- fluorinated rutile SnO2(110), with 4.7 terminal F and 4.7 bridging F per nm², etch step *SnF + *O + HF(g) + HF(g) → *SnF-F + *O-H + HF(g) (HF splitting its H-F bond over SnF and O, with a second HF as the proton's relay), 1.29 nm² cell: rev-vdW-DF2//r²SCAN+rVV10 (remark: not checked against measurements; a higher saddle may lie on the way; other bonds change too; sensitive to the slab's thickness; the product isn't quite the equation's; the saddle covers only a later part of the step; the saddle covers only part of the step) energy barrier for the back reaction from the adsorbed product complex 0.06 eV
- the gas-phase reaction TaF4(NiPr2) → TaHF4 + iPrN=CMe2: CCSD(T)//PBE0-D3(BJ) (remark: not checked against measurements) enthalpy of reaction at 298 K 201.5 kJ mol⁻¹